First-principles data

Crystal & Symmetry & Case & Functional & Remark & Result \\
\hline
Si & - & complex of substitutional S and substitutional S, lowest-energy structure taken separately for each charge & DD-r2SCAN & - & relaxation volume (charge 0) -1.9 Å³; slope of the formation energy with tensile biaxial strain in the (001) plane (charge 0) 15 meV/%; slope of the formation energy with tensile strain under uniaxial stress along [110] (charge 0, minimum over orientations) -19 meV/%; slope of the formation energy with tensile strain under uniaxial stress along [110] (charge 0, maximum over orientations) 33 meV/% \\
SiO₂(101) (α-cristobalite, single SiOH: 4.9 nm⁻²) & - & C atom (in C8H19HfN2O2; bonded to 3 H and C; C-C 1.49 Å) of the adsorbed product of the step O-Hf(NEtMe)3* + AcOH → O-Hf(NEtMe)2(OAc)* + HNEtMe (earlier: Hf(NEtMe)4 binds at O-H and loses NEtMe as HNEtMe), surface coverage 0.61 nm⁻² & r2SCAN+rVV10 & the product may have lower forms & bond length C-H 1.09 Å; height above the adsorbate-free surface's top heavy atom 2.5 Å \\
MoO₂Cl adsorbed on Si-terminated Mo₃Si(110) with 17.7 × 10¹⁴ atoms/cm² of predeposited Si & - & 1.35 nm² of surface per periodic cell & rev-vdW-DF2 & this method missed its lab check on clean surfaces; the search may have missed a lower arrangement of the layer & adsorption energy (negative if bound) -3.65 eV \\
AlN(10-10), with one NH2 on each top Al and one H on each top N & - & Ti atom (bonded to 4 Cl, and to 2 N of the surface) of intact adsorbed TiCl4, coverage 1.08 per nm² & r2SCAN on r2SCAN+rVV10 geometries & less sure, as electrons probably drifted into a level that the hole pulls down & Bader charge of Ti (with the core hole, counting its charge) 1.80 e; adsorbate's gain of Bader electrons with the core hole (which overstates the charge transfer) 0.54 \\
a-InGaZnO₄ obtained at a quenching rate of 3 K ps⁻¹ & - & 24 In atoms, melt-quench model no. 6, without defects & r2SCAN with semicore states & such values missed their lab check, which had only other elements; a learned potential made the glass & mean size of the quadrupole coupling C_Q of ¹¹⁵In (over all) 212 MHz; mean size of the quadrupole coupling C_Q of ¹¹⁵In (over the 13 bonded to 5 O) 231 MHz; mean size of the quadrupole coupling C_Q of ¹¹⁵In (over the 10 bonded to 6 O) 187 MHz \\
gaseous Si(NH2)4 & - & name: tetraaminosilane & G0W0@ωB97X-D3(BJ)//ωB97X-D3(BJ) & not checked against measurements & binding energy of occupied level 9 (counted from the highest, with levels of like energy grouped) 26.1 eV; binding energy of occupied level 10 (counted from the highest, with levels of like energy grouped) 27.2 eV \\
bixbyite In₂O₃ & Ia3̄, cubic & complex of F at an interstitial site and Zn replacing In, charge -1, spin 1/2, on the In site with 6 O at a mean 2.18 Å, about C1 symmetry, nucleus: O with 3 In at 2.11 to 2.17 Å and 1 Zn at 2.28 Å, 2.63 Å from the atom with the most spin & DFT-HSE06 & - & principal ¹⁷O hyperfine value (smallest in size) -6.45 MHz; principal ¹⁷O hyperfine value (middle in size) -6.49 MHz; principal ¹⁷O hyperfine value (largest in size) -43.8 MHz; core-polarization part of the isotropic ¹⁷O hyperfine coupling 10.6 MHz \\
one Y atom on free-standing monolayer InSe with one Se vacancy in the upper face & - & where it lands from above, in a periodic sheet of 63 atoms & r2SCAN+rVV10 & - & highest filled level relative to the vacuum (on the atom's side) -4.71 eV; lowest empty level relative to the vacuum (on the atom's side) -4.03 eV \\
MgO & Fm-3m & Pb on Mg's site, net spin 1 μB at charge +1 and 0 μB at charge 0 & DD-r2SCAN & such values missed their lab check & relaxation energy (charge +1, from the geometry of charge 0) 1.24 eV; Huang Rhys factor (charge +1, from the geometry of charge 0) 15; effective phonon energy (charge +1, along the +1/0 configuration coordinate) 78 meV; relaxation energy (charge 0, from the geometry of charge +1) 1.33 eV; Huang Rhys factor (charge 0, from the geometry of charge +1) 16; effective phonon energy (charge 0, along the +1/0 configuration coordinate) 80 meV \\
amorphous In-Ga-Zn-O (In:Ga:Zn = 2:1:2) & - & O atom (bonded to 3 In; 3.17 Å from the defect) at an O vacancy holding two H (charge +2; as one H on metal and a hydroxyl; the missing O was bonded to 1 In, 1 Ga and 1 Zn; nearest metals Ga at 1.7 Å, In at 2.3 Å, Zn at 2.4 Å, In at 3.3 Å and Zn at 3.4 Å) & LAK on r2SCAN geometries & such values missed their lab check; a learned potential made the glass & quadrupole coupling C_Q of ¹⁷O 3.15 MHz \\
the reaction Ru(Me-amd)2(CO)2* → Ru(Me-amd)2(CO)* + CO* on Al-terminated RuAl(100) precovered with 14.9 Al per nm² & - & 1.61 nm² cell, Me-amd: N,N'-dimethylacetamidinate & rev-vdW-DF2 & the saddle has no imaginary mode on a rigid slab; the surface itself rearranges; the layer is metastable; an earlier saddle may be higher & Ru-C distance in the transition state (breaking bond) 3.03 Å; net Bader charge on the adsorbate in the transition state -6.13 e; zero-point correction to the forward barrier -0.10 eV \\
unpassivated θ-TaN(0001), Ta-terminated & - & ordered monolayer of the thiol C10H5F17S (R-SH → RS* + ½ H2, R = 1H,1H,2H,2H-perfluorodecyl), grafting density 3.84 molecules/nm², 2 per simulation cell & BEEF-vdW on rev-vdW-DF2 geometries & not checked against measurements & work function of the uncoated surface 5.25 eV \\
GaSb & F-43m & under a constant hydrostatic pressure of 4 GPa, in tension along [111], other stresses relaxed, stress and strain counted from the hydrostatic state & DFT-r2SCAN & - & transverse strain (perpendicular to the load and to [1-10], at 1% tensile strain) -0.2 %; transverse strain (perpendicular to the load and to [1-10], at 2.5% tensile strain) -0.6 %; transverse strain (perpendicular to the load and to [1-10], at 5% tensile strain) -1.0 %; transverse strain (perpendicular to the load and to [1-10], at 7.5% tensile strain) -1.4 %; transverse strain (perpendicular to the load and to [1-10], at 10% tensile strain) -1.8 %; transverse strain (perpendicular to the load and to [1-10], at 12.5% tensile strain) -2.1 % \\
amorphous In-Ga-Zn oxide (In:Ga:Zn = 5:1:3) & - & O atom (neighbours Zn at 1.92 Å (which has 4 O), Zn at 2.06 Å (4 O), In at 2.13 Å (5 O), In at 2.37 Å (6 O); 2.03 Å from the defect) at an O vacancy (charge +2; the missing O was bonded to 1 In and 3 Zn; nearest metals Zn at 2.2 Å, In at 2.2 Å, Zn at 2.3 Å, Zn at 2.3 Å and In at 2.8 Å), 1 eV broadening, energy scale calibrated to ZnO's measured peak & r2SCAN with a full core hole & such values missed their lab check; a learned potential made the glass & onset of the O K-edge absorption (where the cross-section reaches 0.25 Mb) 531.66 eV; centroid of the O K-edge absorption (over 528 to 548 eV) 538.18 eV; peak energy of the O K-edge absorption (1st of 3 peaks) 533.7 eV; peak energy of the O K-edge absorption (2nd of 3 peaks) 536.7 eV; peak energy of the O K-edge absorption (3rd of 3 peaks) 543.3 eV \\
protolytic elimination of CH₄ from Al(CH₃)(OH)Cl + H₂O to form Al(OH)₂Cl in the gas phase & - & - & transition-state theory with Eckart tunneling on PBE0-D3(BJ)//ωB97X-D3(BJ) & the same calculation in ωB97M-V missed its lab check on rates & log10 of the rate constant in cm³ molecule⁻¹ s⁻¹ (100 °C, high-pressure limit) -12.3; log10 of the rate constant in cm³ molecule⁻¹ s⁻¹ (200 °C, high-pressure limit) -12.5; log10 of the rate constant in cm³ molecule⁻¹ s⁻¹ (300 °C, high-pressure limit) -12.6; log10 of the rate constant in cm³ molecule⁻¹ s⁻¹ (400 °C, high-pressure limit) -12.7 \\
a Ge dangling bond (backed by three Ge) near the interface of GeO2 on Ge(001) & - & 0.9 Å into the Ge from interface 1, total charge 0, reaction: Ge-F + H2O → Ge-OH + HF & HISS & one path at one site in one model; an end point may not be fully relaxed; not checked against measurements & energy of the initial state relative to the neutral passivated site alone and H2O in the gas -0.13 eV; energy of the final state relative to the neutral passivated site alone and H2O in the gas -0.01 eV \\
amorphous In-Ga-Zn-O (In:Ga:Zn = 3:2:1) & - & O atom (bonded to 3 In; 3.24 Å from the defect) at interstitial H (charge -1; as a hydroxyl; nearest metals Ga at 2.6 Å, Ga at 2.6 Å, In at 2.6 Å, Ga at 2.6 Å and In at 2.7 Å) & DFT-r2SCAN & such values missed their lab check; a learned potential made the glass; it may ionize in a larger cell; metals trap two of the electrons, and in HSE06 such forms are almost never as stable as charge +1 & quadrupole coupling C_Q of ¹⁷O 4.27 MHz; field-gradient asymmetry η 0.62 \\
zinc-blende BN & - & H at an interstitial site, overall spin moment 0 μB when the defect charge is +1, 1 μB when it is 0 & DFT-HSE06 & such barriers missed their lab check, and real ones can be far lower & Marcus capture barrier (electron capture at charge +1) 0.28 eV \\
one Nb adatom at the A step of Pd(111), the step with a square microfacet & - & - & transition-state theory on r2SCAN+rVV10 with PBEsol's prefactor & this method missed its lab check on barriers; the adatom is metastable, as it's lower once it enters or rearranges the surface; the slab's magnetism may be an artefact; the prefactor is assumed, and may be tenfold off & rate per path of hopping on the terrace (25 °C) 1.8e+11 s⁻¹ \\
hydroxylated monoclinic HfO₂ (1̄11) facet with 2.3 terminal OH and 2.3 μ-OH groups per nm² & - & Cl atom (bonded to Si, and to Hf of the surface; Cl-Si 2.30 Å, Cl-surface Hf 2.69 Å) of intact adsorbed SiMeCl3, surface coverage 0.76 nm⁻² & r2SCAN ΔSCF on r2SCAN+rVV10 geometries & not checked against measurements; at best metastable, as a reacted form is lower & core-level Cl 2p3/2 binding-energy shift (relative to Cl bonded to Si in gaseous SiMeCl3) -2.26 eV; initial-state part of the Cl 2p3/2 shift (relative to Cl bonded to Si in gaseous SiMeCl3) -0.74 eV; final-state (screening) part of the Cl 2p3/2 shift (relative to Cl bonded to Si in gaseous SiMeCl3) -1.52 eV \\
amorphous ternary oxide containing gallium and zinc in a mole ratio of 1 to 5 & - & O atom (bonded to 2 Ga and 2 Zn; 3.73 Å from the defect) at an O vacancy holding one H (charge +1; as H on metal; the missing O was bonded to 1 Ga and 3 Zn; nearest metals Zn at 1.9 Å, Ga at 2.0 Å, Zn at 2.0 Å, Zn at 2.4 Å and Zn at 3.1 Å) & DFT-r2SCAN & such values missed their lab check; a learned potential made the glass & quadrupole coupling C_Q of ¹⁷O 4.23 MHz; field-gradient asymmetry η 0.35 \\
NbN & P-6m2 & Ga migration by the vacancy mechanism, on N's site, paired with a vacancy of N & DFT-r2SCAN & - & Bader charge of Ga (at the transition state) -0.78 e; magnetic moment of Ga (at the transition state) 0 μB; relaxation volume (at the transition state) 14.8 Å³; shortest Ga-Nb distance (at the transition state) 2.33 Å; shortest Ga-N distance (at the transition state) 2.95 Å \\
(2×1) Ge(100) with one hydrogen atom chemisorbed on each atom of the surface dimers & - & etch step (*Ge)2(*GeH)Ge• + HF(g) → (*Ge)2(*GeH)GeF + H(g) (the dangling bond taking F from HF), computational cell spanning 1.28 nm² in the surface plane & r2SCAN+rVV10 & - & change in the cell's outward dipole (after the step, with any gaseous product gone, from the surface before the step) -0.20 e Å \\
SiH3(NMe2) adsorbed on hydroxylated monoclinic ZrO2(001), with 7.5 bridging OH per nm² & - & molecular adsorption, coverage 0.93 nm⁻² & r2SCAN+rVV10 & at best metastable, as a reacted form is lower in r2SCAN+rVV10 & deformation energy of the surface 0.76 eV; deformation energy of the adsorbate 1.96 eV; interaction energy of the deformed adsorbate and surface -3.63 eV; nonlocal dispersion term of the adsorption energy -0.42 eV \\